According to r2SCAN meta-GGA, hexagonal CoSc6P2 (P-62m) has a magnetization of 0.25 T and an electron spin polarisation at εF of 49 %.
According to r2SCAN meta-GGA, tetragonal Ir3Ni (I4/mmm) has a magnetization of 0.27 T and an electron spin polarisation at εF of -19 %.
At the r2SCAN meta-GGA level, monoclinic Pt2Fe (C2/m) shows a magnetization of 1.08 T and an electron spin polarisation at εF of -41 %.
At the r2SCAN meta-GGA level, Ta2Co2RuIrZn2 (P-4m2) shows a magnetization of 0.008 T and an electron spin polarisation at εF of -16 %.